Calculated properties

hexagonal Ti₂Nb₃CN₄ (space group P-6m2) | r2SCAN meta-GGA (remark: without LO-TO splitting) | ω_max(Γ): 650 cm^-1
tetragonal MgScSi₂ (space group P4/mmm) | HISS (remark: without LO-TO splitting) | ω_max(Γ): 334 cm^-1
orthorhombic BaZn (space group Cmcm) | r²SCAN+SOC | V/N: 34.8 Å³ per atom
hexagonal W₄TiC₅ (space group P-6m2) | r2SCAN meta-GGA (remark: doubtful: two programs disagree under PBEsol) | total magnetic moment per atom: 0.06 μB per atom
tetragonal LaRhNiGa₂ (space group I-4m2) | HSE06 hybrid DFT | wavenumber of the lowest-lying optical phonon at the Brillouin zone centre (negative if imaginary): 108.8 cm^-1
cubic In₄As₃Bi (space group P-43m) | PBEsol+D3 (remark: without LO-TO splitting) | ω_max(Γ): 209 cm^-1
trigonal Na₂SnF₆ (space group P-31m) | PET-MAD-S 1.6 (machine-learned potential) | K_0: 49 GPa
trigonal TiReS₃Se (space group P3m1) | r2SCAN meta-GGA | N(E) within ~0.2 eV of E_F: 0.505 states/eV per atom | spin polarization near the Fermi level: 65.98 % | maximum atom-resolved spin moment: 0.559 Bohr magnetons
monoclinic Pb₂SnZnTe₄ (space group Pm) | TASK | reciprocal of the direction-averaged inverse hole effective mass: 0.599 mₑ
BiMoN3 (space group Cmcm), -3% biaxial strain in the (001) plane | GGA-PBEsol | total energy per atom referenced to zero strain: 23.38 meV/atom | ⟨σ_∥⟩ (tension positive): -9.613 GPa
Ti2CuAl3 (space group P2/m) | r2SCAN meta-GGA | V/N: 15.0 Å³ per atom
tetragonal WO₃ (space group P-42₁m) | HSE06 hybrid DFT (remark: doubtful: two programs disagree under PBEsol) | calculated lowest direct bandgap: 2.596 eV; vs lab value: WO3 (P21/c): smallest direct gap 3.5 eV (direct optical gap, photoelectrochemical)